First-principles data

| compound | system | theory | remark | reaction energy (each species adsorbed separately) [eV] |
|---|---|---|---|---|
| the reaction Al(N(CH3)2)(CH3)* → Al(N(CH3)2)* + CH3* on Mo(110) | - | r2SCAN+rVV10//rev-vdW-DF2 | this method puts whole depositions too far uphill | -0.22 |
| reaction Ru(Me-amd)2* → Ru(CH3NC(CH3)NCH2)(Me-amd)* + H* on Ru(0001) | Me-amd: N,N'-dimethylacetamidinate | optB88-vdW//rev-vdW-DF2 | this method puts whole depositions too far uphill | -0.33 |